First-principles data

With PBE+D3, we obtain for tetragonal ZnSb2O6 (space group P42/mnm) an E_form of -1.44 eV/atom.
With AM05, we obtain for orthorhombic In2Te3 (space group Imm2) an E_form of -0.28 eV/atom. In the lab, In2Te3 (F-43m) shows a formation enthalpy of -191.7 kJ/mol.
Calculations on Tl3VS4 (space group I-43m) with PBE+D3 yield an E_form of -0.61 eV/atom.
Calculations on monoclinic FePS3 (space group C2/m) with revPBE+D3 (remark: D3 may have made this false) yield an E_form of -0.39 eV/atom.